DFT results

Formula; Case; Functional; Intrinsic atomic orbital charge on V [e]; Intrinsic atomic orbital charge on the L-tartrate ligand [e]; Intrinsic atomic orbital charge on the hydroxide ligand [e]; Intrinsic atomic orbital charge on the oxo ligand [e]; Mean intrinsic atomic orbital charge per water ligand [e]; Intrinsic atomic orbital charge on the most positive H [e]
aqueous [VO(C4H4O6)(OH)(H2O)2]; "distorted octahedral, singlet, ligand bound by 1 alcohol O and 1 carboxyl O, protonated at alcohol O and carboxyl O; ligand, in any protonation state: L-tartrate"; ωB97M-V/SMD//B3LYP-D4 with no outer waters; 1.48; -1.08; -0.30; -0.43; 0.17; 0.447